{"formula": "M'-GdTaO4", "case": "(010) surface plane, d_slab = 16.4 Å", "xc": "HSE", "ionization potential [eV]": 8.49}
{"formula": "Ge4SeTe3", "sg": "P2/c", "case": "(110) surface, 10.4 Å film", "xc": "optB86b-vdW", "remark": "doubtful: the cells may differ in a second way, such as a distortion that only some of them made, so their differences needn't come from the stated change", "ionization potential [eV]": 4.65}
{"formula": "double perovskite Ba2YNbO6", "case": "(110) surface plane, d_slab = 8.9 Å", "xc": "r²SCAN", "ionization potential [eV]": 5.50}
{"formula": "diaspore-type HGaO2", "case": "(010) surface plane, d_slab = 7.4 Å", "xc": "GGA-PBEsol", "ionization potential [eV]": 6.70}
{"formula": "monoclinic Cs2AuCdO", "sg": "P21/m", "case": "(010) surface plane, d_slab = 4.9 Å", "xc": "r2SCAN+D3(BJ)", "ionization potential [eV]": 2.80}
{"formula": "Pt2S3Se", "case": "sheet", "xc": "WC", "ionization potential [eV]": 6.09}
{"formula": "OsTe2", "case": "(010)-cut slab, thickness ≈ 13 Å, Se substituted for the outermost Te", "xc": "MVS", "ionization potential [eV]": 5.21}
{"formula": "trigonal Mg2CdHgTe4", "sg": "P3m1", "case": "(11-20) surface plane, d_slab = 6.9 Å", "xc": "vdW-DF2", "ionization potential [eV]": 5.50}
{"formula": "trigonal LaPtSbO6", "sg": "P312", "case": "(11-20) surface plane, d_slab = 10.5 Å", "xc": "vdW-DF2", "ionization potential [eV]": 6.32}
{"formula": "SrGaTaO5", "sg": "C2/c", "case": "(010) surface, 9.2 Å film", "xc": "WC", "ionization potential [eV]": 5.41}
{"formula": "V3PO7", "case": "(11-20)-cut slab, film thickness ~8 Å, plane indexed on the ordered lattice, Ti replacing the outermost V atoms", "xc": "r²SCAN", "ionization potential [eV]": 6.02}
{"formula": "CdHgS2", "sg": "P-4m2", "case": "(100) surface, 18.6 Å film", "xc": "GGA-PBEsol", "ionization potential [eV]": 5.69}
{"formula": "monoclinic Cu2HfS3", "sg": "P21/m", "case": "(010) surface plane, d_slab = 5.5 Å", "xc": "HISS", "ionization potential [eV]": 6.03}
{"formula": "monoclinic Rb2SrSn2Se4", "sg": "C2/m", "case": "(010) surface plane, d_slab = 4.2 Å", "xc": "HSE", "ionization potential [eV]": 4.81}
{"formula": "HgZn2Te3", "sg": "Imm2", "case": "(010) surface, 6.6 Å film", "xc": "r²SCAN", "ionization potential [eV]": 5.21}
{"formula": "monoclinic Ag2In2GeO6", "sg": "C2/m", "case": "(110) surface plane, d_slab = 9.4 Å", "xc": "GGA-PBEsol", "ionization potential [eV]": 4.90}